GaN, silicon-beryllium pair (Si_{Ga}–Be_{Ga}), charge 0, Cs symmetry, local vibrational mode: the 9th highest of 9, shared by the defect's Si and Be, in a phonon gap; r2SCAN (remark: its lab check passed, but had no case like this); isotope shift of the harmonic wavenumber (³⁰Si in place of ²⁸Si at the defect's Si): -3.3 cm-1; isotope shift of the harmonic wavenumber (¹⁵N in place of ¹⁴N at an N 1.76 Å from the defect's Si): -1.2 cm-1
Zn2SnO4 (space group P4122), Co on Sn's site; DD-RSH-CAM (remark: this method missed its lab check on levels); zero phonon line (electron capture at charge 0): 2.75 eV; relaxation energy (electron capture at charge 0): 1.50 eV; mean phonon energy (electron capture at charge 0): 45 meV; lower bound on the Huang Rhys factor (electron capture at charge 0): 33.6; classical barrier to nonradiative capture (electron capture at charge 0): 0.26 eV; emission peak if radiative (electron capture at charge 0): 1.25 eV
Ge–Ge bond-breaking reaction of NH4⁺/HF2⁻ with GeH2(OH)-GeH3, a cluster model for germanium, in water, 3 further explicit waters, etchant at 1 mol/L, its parts already together, direct path with no adduct; r²SCAN-D4/SMD//B3LYP-D4 (remark: this method missed its lab check; ωB97M-V's barriers for Ge and SiGe are far above those from measured etch rates); Gibbs energy barrier at 25 °C (largest rise from the reactants or any minimum reached first): 127.2 kJ/mol; log10 of the Eyring rate per bond in s⁻¹ (25 °C, 1 mol/L of preassociated etchant): -9.5
the aqueous half-reaction [GeF(OH)3(H2O)] + 2 e⁻ ⇌ [GeOF(OH)]²⁻ + 2 H2O; PBE0-D3(BJ)/SMD//B3LYP-D4 with no outer waters and a literature proton hydration energy (remark: the same calculation in ωB97M-V/SMD missed its lab check; the method's mean absolute error on like measurements is 0.38 V); standard reduction potential vs SHE: -1.16 V
amorphous In2O3, O atom (neighbours In at 2.09 Å (which has 6 O), In at 2.09 Å (6 O), In at 2.11 Å (5 O); 3.87 Å from the defect) at an O vacancy holding one H (charge -1; as H on metal; the missing O was bonded to 3 In; nearest metals In at 1.7 Å, In at 1.9 Å, In at 2.2 Å, In at 3.3 Å and In at 3.7 Å); r2SCAN (remark: not checked against measurements; a learned potential made the glass; the structure isn't a minimum in HSE06; it may ionize in a larger cell; metals trap two of the electrons, and in HSE06 such forms are almost never as stable as charge +1; without the cell's charged background, about 0.2 eV higher per unit of positive charge; with the core hole its sign may differ); initial-state O 1s binding-energy shift (relative to its element's mean in the defect-free film): -0.52 eV; initial-state O 1s binding-energy shift (relative to the same atom without the defect): -0.48 eV
fluorite CeO2, scandium at the cerium position, net spin 2 μB at charge +1 and 1 μB at charge 0; r2SCAN (remark: the same atoms are lower as another defect); mass-weighted displacement ΔQ between the charge states (+1/0): 2.88 amu^½ Å; largest displacement of an atom between the charge states (+1/0): 0.32 Å
beta-Ga2O3, chlorine-carbon pair (Cl_{O}–C_{O}), charge 0, spin 1/2, on the O site with 3 Ga at a mean 1.91 Å and the O site with 4 Ga at a mean 2.01 Å, about Cs symmetry; DD-PBE0 on HSE06 geometries (remark: this charge is never the stable one); net spin on all the C atoms: 0.67 electrons; net spin on all the Cl atoms: 0.01 electrons; net spin on all the Ga atoms: 0.11 electrons; net spin on all the O atoms: 0.21 electrons
adsorbate-free Rh(111) surface, ordered monolayer of the carboxylic acid C8H8O2 (R-COOH → RCOO* + ½ H2, R = benzyl), 4.02 molecules per nm², 2 per cell; r²SCAN+rVV10 on rev-vdW-DF2 geometries (remark: this kind of calculation missed its lab check; such changes were mostly too negative); change in work function on coating: -1.24 eV
perovskite BaTiO3 with 2 Ba replaced by La and 2 Ti by Sc in a supercell of 8 formula units, one quasi-random cell, stress-free, space group Cm, pseudocubic axes a ≤ b ≤ c; PBEsol (remark: the same calculation in PBEsol on the r2SCAN+rVV10 structure missed its lab check); optical permittivity along a: 5.71; optical permittivity along b: 5.71; optical permittivity along c: 5.71
bare Co(0001) slab, surface Co atom (bonded to 9 Co, and to F of the adsorbate; 0.1 Å above the adsorbate-free surface's top heavy atom; one of 6 alike) beside intact adsorbed WF6, coverage 1.19 per nm²; PBEsol ΔSCF on r²SCAN+rVV10 geometries (remark: its lab check passed, but had no case like this; partly dissociated, with a bond stretched by over 18%; about the mean of a spin-split line); core-level Co 2p3/2 binding-energy shift (relative to the substrate's own line): -0.16 eV
amorphous Ga-Zn oxide (Ga:Zn = 5:1), Ga atom (bonded to 4 O; 3.81 Å from the defect) at an O vacancy (charge 0; the missing O was bonded to 3 Ga; nearest metals Ga at 1.5 Å, Ga at 1.8 Å, Ga at 2.4 Å, Zn at 3.2 Å and Ga at 3.5 Å); r2SCAN (remark: such values missed their lab check; a learned potential made the glass); quadrupole coupling C_Q of ⁷¹Ga: -19.4 MHz; field-gradient asymmetry η: 0.13
Mo5Si3 (space group I4/mcm, #140), vacancy-nitrogen pair (V_{Mo}–N_{i}), vacancy on the 16k Mo site, in a hole beside the vacant site; PBEsol (remark: not checked against measurements); formation energy relative to that of N's most stable site (extreme Mo-rich limit, where a native defect costs no energy): 1.90 eV; formation energy relative to that of N's most stable site (extreme Si-rich limit, where a native defect costs no energy): 0.72 eV; formation energy relative to that of N's most stable site (chemical potentials midway between their two extremes): 1.14 eV
O vacancy near the interface of an amorphous HfO2 layer on a WS2 monolayer, 4.3 Å into the amorphous HfO2 from interface 2, at a site bonded to 4 Hf; r²SCAN+rVV10 (remark: one site in one model; one charge is only metastable; the same calculation in HSE06 missed its lab check); transition level above valence band of monolayer WS2 (+1/0): 2.27 eV
Si(100)-(2×1) with a monolayer of hydrogen (one H on every dimerized Si), reaction Si-H* + SiH2(NEt2)2 → Si-NEt2* + SiH3(NEt2) (ligand's swap with surface hydrogen), 1.18 nm² cell; r²SCAN+rVV10 (remark: crowded by its periodic images; so low a frequency is only rough); lower bound on the transition state's imaginary frequency: 185 cm-1
baddeleyite-type HfO2, zirconium-fluorine pair (Zr_{Hf}–F_{O}), charge 0, spin 1/2, on the O site with 3 Hf at a mean 2.08 Å, about C1 symmetry, nucleus: Hf with 7 O at 2.04 to 2.25 Å, 5.79 Å from the atom with the most spin; HSE06 (remark: hardly checked against measurements for such a metal; the isotropic part lacks core polarization); principal ¹⁷⁷Hf hyperfine value (smallest in size): 4.64 MHz; principal ¹⁷⁷Hf hyperfine value (middle in size): 4.99 MHz; principal ¹⁷⁷Hf hyperfine value (largest in size): 5.22 MHz
cubic Sc2O3, hydrogen-hydrogen pair (H_{i}–H_{i}), charge 0, C1 symmetry, atom: one of the defect's two H, with 1 H and 3 Sc as neighbours; r2SCAN (remark: the structure may be metastable in r2SCAN); single-atom (Einstein) wavenumber (stiffest axis, with all other atoms held): 3153 cm-1; single-atom (Einstein) wavenumber (middle axis, with all other atoms held): 633 cm-1; single-atom (Einstein) wavenumber (softest axis, with all other atoms held): 585 cm-1